When Nb5Ge3 (P63/mcm) (r2SCAN structure) is calculated with r²SCAN + SOC, the product ρλ of resistivity and mean free path (constant mean free path, along a) is 38.5 ×10⁻¹⁶ Ω m², the product ρλ of resistivity and mean free path (constant mean free path, along c) is 22.4 ×10⁻¹⁶ Ω m² and the product ρλ of resistivity and mean free path (constant mean free path, from the conductivity's mean over directions) is 31.1 ×10⁻¹⁶ Ω m².